First-principles data

Crystal & Case & Method & Remark & Hf 4f7/2 core-level shift with respect to the substrate line [eV] \\
\hline
clean (001)-oriented monoclinic HfO₂ surface & surface Hf atom (bonded to 6 O, and to C of the adsorbate; 1.1 Å below the adsorbate-free surface's top heavy atom) beside reacted AlMe2(OiPr) (split into C4H10AlO (on Hf and O) and CH3 (on Hf)), coverage 0.95 × 10¹⁴ cm⁻² & PBEsol ΔSCF on r2SCAN+rVV10 geometries & its lab check passed, but had no case like this; the surface is metastable, as it has a lower form; other products may be lower; less sure for a transition metal in a compound & -0.10 \\